* C8H10 in P21/c, No. 14: r²SCAN+rVV10 average atomic basin volume of carbon from Bader analysis 10.6 Å3, average atomic basin volume of hydrogen from Bader analysis 6.6 Å3
* Y4CO in P2/m, No. 10: r²SCAN+rVV10 average atomic basin volume of yttrium from Bader analysis 22.7 Å3, average atomic basin volume of carbon from Bader analysis 20.6 Å3, average atomic basin volume of oxygen from Bader analysis 14.1 Å3
* tin(II) hydroxide chloride in C2/m, No. 12: r²SCAN+rVV10 Cl quadrupolar coupling constant CQ (absolute value) 12.9 MHz, highest ν_NQR(Cl) 6.52 MHz
* RhSbO4 in Pnc2, No. 30: DFT-r2SCAN shortest Sb–O bond length 1.98 Å, shortest Rh–O bond length 2.01 Å
* FeCo2Ge2 in Pmma: DFT-r2SCAN net spin moment 0.72 μ_B/atom
* KPuO2(CO3) in P63/mmc, No. 194: r²SCAN+U carbon 2p occupation number per atom 1.4, C 2p-band center vs. VBM (occupied states) -6.90 eV, oxygen 2p occupation number per atom 4.5, O 2p-band center vs. VBM (occupied states) -3.55 eV
* Y4Sc3S8 in C2/m, No. 12: DFT-r2SCAN DOS at the Fermi level 0.36 per eV per atom
* La6SnS5 in C2/m, No. 12: r²SCAN+rVV10 average atomic basin volume of lanthanum from Bader analysis 23.1 Å3, average atomic basin volume of tin from Bader analysis 40.0 Å3, average atomic basin volume of sulfur from Bader analysis 28.9 Å3
* CsIn2MoF8 in P-1: r²SCAN+U volume per atom 20.1 A^3/atom
* RbReO3S in P21/c, No. 14: DFT-r2SCAN electric field gradient Vzz at Rb -3.00 ×10²¹ V/m², electric field gradient asymmetry η at the rubidium nucleus 0.70, Rb quadrupolar coupling constant CQ (absolute value) 9.69 MHz, highest ν_NQR(Rb) 5.22 MHz, electric field gradient Vzz at Re -2.49 ×10²¹ V/m², electric field gradient asymmetry η at the rhenium nucleus 0.90
* Cu2C2N3H2Br2 in C2/c, No. 15: DFT-r2SCAN computed Eg (direct) 0.54 eV
* Y3PtSi3 in C2/m, No. 12: DFT-r2SCAN volume per atom 20.5 A^3/atom
* CaTa3S6 in P63/mcm: DFT-r2SCAN average atomic basin volume of calcium from Bader analysis 14.1 Å3, average atomic basin volume of tantalum from Bader analysis 13.1 Å3, average atomic basin volume of sulfur from Bader analysis 25.6 Å3
* SrLa2Se4 in Fd-3m, No. 227: r²SCAN+rVV10 bulk elastic modulus 45 GPa
* Mg2Ag7Al2 in Imm2, No. 44: DFT-r2SCAN interband ε2 averaged over 800–2500 nm 44
* LaPd2InGa2 in P-3m1, No. 164: DFT-r2SCAN absorption cross section per unit volume of a small sphere in water from 400 to 700 nm 23 μm²/μm³, absorption cross section per unit volume of a small sphere in water from 700 to 1350 nm 5.8 μm²/μm³
* BaAg2Pa2S7 in I4/mmm, No. 139: r²SCAN + SOC valence-band spin splitting 0.00 meV, spin-splitting coefficient αVB 0.00 eV Å, spin splitting of the conduction band 0.00 meV, linear spin-splitting coefficient of the conduction band 0.00 eV Å
* NaSrInI4 in Imma, No. 74: r²SCAN+rVV10 energy above the hull (EAH) 61 meV atom⁻¹, cohesive energy per atom 2.99 eV/atom, mass density 4.21 g/cc, formation energy per atom including spin-orbit coupling -1.325 eV/atom
* Sr3Au4Bi4 in Immm, No. 71: r²SCAN+rVV10 volume per atom 29.0 A^3/atom
* Na5CaTaP4 in Cc, No. 9: DFT-r2SCAN volume per atom 24.0 A^3/atom
* CoSnF6 in R-3, No. 148: r²SCAN+U computed band gap 3.33 eV
* AgTeBr4 in Cccm, No. 66: r²SCAN+rVV10 mean Bader effective charge QB of Ag 0.52 e, mean Bader effective charge QB of Te 1.03 e, mean Bader effective charge QB of Br -0.39 e
* SrScPd in P4/nmm, No. 129: DFT-r2SCAN shortest Sc–Pd bond length 2.74 Å, shortest Sr–Pd bond length 3.48 Å
* TiRh6Zn5 in Cmmm: DFT-r2SCAN Ti 3d contribution to N(EF) in states per eV per Ti atom 0.27, Rh 4d contribution to N(EF) in states per eV per Rh atom 0.47, Zn 3d contribution to N(EF) in states per eV per Zn atom 0.015
* PaFeH5 in Immm, No. 71: DFT-r2SCAN magnitude of the Pa spin magnetic moment with spin-orbit coupling 0.45 μB, magnitude of the Fe spin magnetic moment with spin-orbit coupling 0.65 μB
* Ir5In3 in Cmmm, No. 65: DFT-r2SCAN mean Bader effective charge QB of Ir -0.56 e, mean Bader effective charge QB of In 0.93 e
* Ca2AgIn8 in P4/mmm, No. 123: DFT-r2SCAN electric field gradient Vzz at Ag 0.10 ×10²¹ V/m², electric field gradient asymmetry η at the silver nucleus 0.00
* Sc5Ni4Si6 in Immm: DFT-r2SCAN Sc 3d contribution to N(EF) in states per eV per Sc atom 0.43, Ni 3d contribution to N(EF) in states per eV per Ni atom 0.22, Si 3p contribution to N(EF) in states per eV per Si atom 0.11
* PbTcBr6 in C2/m, No. 12: r²SCAN+rVV10 energy offset ΔE to the next same-spin valence band 0.20 eV
* Hf3C2As in P63/mmc, No. 194: DFT-r2SCAN plasma energy ħω_p 4.44 eV, RMS Fermi velocity 6.23 ×10⁵ m/s, electrical resistivity times electron MFP 16.0 ×10⁻¹⁶ Ω m², smallest intraband plasma frequency 2.22 eV, maximum Drude plasma frequency 5.21 eV, figure of merit ρλ along the optimal transport axis 11.7 ×10⁻¹⁶ Ω m²
* Mg3Zr in P4/mmm, No. 123: DFT-r2SCAN net spin moment 0.00 μ_B/atom
* La2Au3GaAl4 in P-4m2, No. 115: DFT-r2SCAN volume per atom 20.6 A^3/atom